According to r²SCAN+rVV10, PTeCl9 (space group #46) has a c-axis electron effective mass of 2.4 m_0, an effective electron mass in the a direction of 5.0 m_0 and an electron m* (∥ b) of 11 m_0.
According to r2SCAN, KGaSi (space group P-6m2) has an ab-plane effective electron mass of 0.36 m_0 and a c-axis electron effective mass of 0.89 m_0.
At the r²SCAN+U+rVV10 level, TlNiIrCl6 (space group P312) shows an ab-plane effective electron mass of 9.0 m_0 and a c-axis electron effective mass of 5.2 m_0.
According to r2SCAN, CoCr2Se3S (space group Cm) has an electron m* (∥ b) of 3.1 m_0 and an effective electron mass in the a direction of 9.3 m_0.
According to r²SCAN+U, GdMgFe2O6 (space group #1) has an electron effective mass m_e* at 7° to [110] of 0.61 m_0, an electron effective mass in a direction tilted 7 degrees from the perpendicular to the ab plane of 1.2 m_0 and an electron effective mass m_e* at 4° to [1−10] of 19 m_0.
According to r2SCAN, BaTeF6 (space group #12) has an electron effective mass m* along a direction tilted 2° from the reciprocal axis a* of 1.9 m_0, an electron m* (∥ b) of 2.2 m_0 and an electron effective mass m_e* at 2° from c of 2.3 m_0.
According to r2SCAN, Ba2Hg(BO3)2 (space group #12) has an electron m* (∥ b) of 0.38 m_0, an electron effective mass in a direction tilted 14 degrees from the perpendicular to the ab plane of 0.58 m_0 and an electron effective mass along a direction 14° from [100] of 1.2 m_0.
According to r2SCAN, K6PbF8 (space group #148) has an ab-plane effective electron mass of 1.3 m_0 and a c-axis electron effective mass of 2.9 m_0.